Computed values

With SCAN0, we obtain for trigonal BeMg2Se2Te in P3m1 a theoretical band gap of 4.09 eV.

Calculations on Sr2Ba2Mg2P2BiSb in Cm with HSE12 yield a theoretical band gap of 1.24 eV.

With HSE, we obtain for Ba2PtNi3 in R-3m (-2% uniaxial strain along [0001]) a theoretical band gap of 0.00 eV.

With GW (G₀W₀@r2SCAN), we obtain for B-tantalum pentoxide a theoretical band gap of 4.71 eV. As measured, Ta2O5 (phase not stated) has a band gap of 4.2 eV (300 K).